{"compound": "double half-Heusler Ti2FeNiSb2", "method": "HSE", "calculated min. direct gap [eV]": 1.36}
{"compound": "BaSi(BO3)2", "space_group": "R-3", "method": "HSE", "calculated min. direct gap [eV]": 6.71}
{"compound": "karrooite (MgTi2O5)", "space_group": "Cmcm", "method": "r2SCANh", "calculated min. direct gap [eV]": 4.24, "density ρ [g/cm³]": 3.69, "energy relative to competing phases [meV per atom]": -2, "expt.": "band gap = 3.6 eV (298 K), density = 3.58 g/cm³"}
{"compound": "Rb2Pt3Se4", "space_group": "Fddd", "method": "HSE", "calculated min. direct gap [eV]": 2.25}
{"compound": "Fe3TiO6", "space_group": "P1", "method": "r2SCAN+U", "calculated min. direct gap [eV]": 1.94}
{"compound": "MgCdSe2", "space_group": "I-42d", "method": "r2SCANh", "calculated min. direct gap [eV]": 2.67, "density ρ [g/cm³]": 4.47, "energy relative to competing phases [meV per atom]": 4}
{"compound": "NaY2NbO6", "space_group": "R3", "method": "r2SCANh", "calculated min. direct gap [eV]": 5.03, "density ρ [g/cm³]": 4.88, "energy relative to competing phases [meV per atom]": 79}
{"compound": "arsine", "space_group": "P2_13", "method": "HSE", "calculated min. direct gap [eV]": 5.23}